compound; symmetry; lab value; method; remark; formation enthalpy [eV/atom]
Ni3Cu3Sn2; Pm; -; RPBE; doubtful: it includes the strain energy of another functional's geometry; 0.01
rock-salt CdS; Fm-3m; CdS (ZnS type): formation enthalpy = -162 kJ/mol; PBE+D3(BJ); -; -0.63
Cs2LiInCl6; P4/mmm; -; PET-OMat-S (machine-learned potential); -; -1.76
LaAlO3; C2/m; La2Al2O6 (R-3c): formation enthalpy = -3588 kJ/mol (298 K); GGA-PBE; -; -2.95
SrCuP; P6_3/mmc; -; GGA-PBE; doubtful: it includes the strain energy of another functional's geometry; -0.83
PdPtNi; P3m1; -; MACE-MPA-0 (machine-learned potential); -; -0.01
CoPt3Ge2Si2; P4mm; -; GGA-PBE; doubtful: it includes the strain energy of another functional's geometry; -0.36
Al5N2PAs2; R3m; -; PET-OMAD-S (machine-learned potential); -; -0.51
VPt3SSe7; P3m1; -; PBE+D3(BJ); -; -0.45
ZnGa2Se2Te2; C2; -; GGA-PBEsol; -; -0.46
Zn5HgSe2Te4; P3m1; -; MS2; doubtful: it includes the strain energy of another functional's geometry; -0.39
MnNi2SnS6; Cm; -; LDA; doubtful: it includes the strain energy of another functional's geometry; -0.49
ZrSn3Te8; R-3m; -; AM05; -; -0.26
ordered Cd0.5Zn0.5WO4; P2; -; TPSS; doubtful: it includes the strain energy of another functional's geometry; -1.83
Ga5ScN6; Cm; -; PET-MAD-S 1.6 (machine-learned potential); -; -0.86
SrFeNSe2; P4/mmm; -; GGA-PBEsol; doubtful: it includes the strain energy of another functional's geometry; -0.53
W3MoO12; Cmmm; -; LDA; -; -2.41
scheelite CeGeO4; -; -; SevenNet-0 (machine-learned potential); -; -2.56
ordered Mg0.5Cd0.5Se; P3m1; -; PET-OMat-S (machine-learned potential); -; -0.94
Cu3Ni; Pm-3m; -; GGA-PBE; doubtful: it includes the strain energy of another functional's geometry; 0.03
PbCdSe2; P-6m2; -; PBE+D3(BJ); -; -0.25
ordered CuS0.5Se0.5; P3m1; -; GGA-PBEsol; -; -0.15
Li2NiAs2; Cmcm; -; LDA; -; -0.49
CsCl-type CoGa; -; formation enthalpy = -71 kJ/mol, or -0.37 eV/atom (B2); RPBE; doubtful: it includes the strain energy of another functional's geometry; -0.17